crystal & symmetry & system & theory & remark & result \\
\hline
Cd$_{2}$SrBa$_{2}$ & #164 & - & DFT-LDA & - & density of states within about 0.2 eV of the Fermi level 0.972 states/eV per atom \\
Sc4ZrC4 & I4/m & - & DFT (PBEsol) & - & calculated band gap 0.00 eV \\
Pt$_{3}$Mg$_{5}$ & #65 & - & HISS & doubtful: it relaxed to a cell whose proportions differ from the given one's by over 8% & calculated band gap 0.00 eV \\
ordered Ba$_{0.5}$Sr$_{0.5}$As & #187 & on the lattice of BaCaAs2 & MS2 & - & calculated smallest direct gap 0.771 eV \\
zirconium(IV) nitride & #12 & - & optB86b-vdW & doubtful: it includes the strain energy of another functional's geometry & energy of formation -1.76 eV/atom \\
SnCr$_{2}$MnO$_{6}$ & #146 & - & PBEsol+SOC & - & net moment 0.10 μB/atom \\
In2Ga3AlN6 & P3m1 & - & r2SCAN meta-GGA & - & lattice constant a 3.280 Å; lattice constant c 16.18 Å; density 6.057 g/cm³; mean distance to the nearest neighbour 1.957 Å \\
Zr3SSe5 & P3m1 & +2% biaxial strain in the (0001) plane, other dimensions held & DSH & - & calculated band gap 1.32 eV \\